Computed values

ZrO$_{2}$ (polar orthorhombic Pca2₁) doped with Ho on 6.25% of the cation sublattice and charge-balanced by vacancies on 1.56% of O sites, fully relaxed, single Zr$_{30}$Ho$_{2}$O$_{63}$ SQS by HSE06 (remark: not checked against measurements; 4f levels left out) → calculated energy band gap (counting any defect levels) 4.91 eV
transition state in the aqueous oxidation of the Si-Ge bond of SiH-Ge at a corner of a ten-atom cage cut from silicon and capped with H, as on a (111) face, with Si elsewhere (a cluster model of SiGe) by peracetic acid, 3 further explicit waters, etchant at 1 mol/L, one-step oxidation; at this point: Si-O forms, Ge-O forms, Si-Ge breaks, O-O breaks and H transfer by ωB97M-V/SMD//B3LYP-D4 → Wiberg bond index of the Si–Ge bond to the leaving group 0.73, central Si atomic charge (IAO) 0.44 e, net atomic charge of the leaving Ge from IAO population analysis 0.06 e, Si-O Wiberg bond order (forming bond) 0.43
bare 4H-SiC(11-20), recoil ejection of C from the surface, kick along the outward normal to the C atom, which has 4 C-Si bonds to the surface and lies 1.56 Å below the highest atom, 1.07 nm² cell at 0 K, one trajectory after a recoil of 17.77 eV by r2SCAN molecular dynamics → vertical rise Δz of C at 3.26 fs 0.54 Å, vertical rise Δz of C at 6.99 fs 1.05 Å, vertical rise Δz of C at 11.15 fs 1.52 Å, vertical rise Δz of C at 16.76 fs 2.02 Å, vertical rise Δz of C at 23.16 fs 2.52 Å, vertical rise Δz of C at 29.9 fs 3.02 Å
zinc-blende gallium(III) arsenide (F$\bar{4}$3m), Mg-on-Ga substitution neighboring an interstitial H atom, charge -1, spin 1/2, about Cs symmetry, nucleus: As with 1 H at 1.71 Å, 3 Ga at 2.45 to 2.57 Å and 1 Mg at 2.58 Å, 1.71 Å from the atom with the most spin by HSE06 (remark: this charge is never the stable one; not fully relaxed) → arsenic-75 quadrupolar coupling constant C$_{Q}$ 112 MHz, asymmetry of the EFG tensor 0.80, net unpaired spin inside the atomic Voronoi polyhedron 0.129 electrons, s-projected spin magnetization within the atom's PAW sphere 0.025 electrons, N$_{p}$↑ − N$_{p}$↓ in the atom's PAW sphere 0.012 electrons, d-orbital spin population in the atom's PAW sphere 0.020 electrons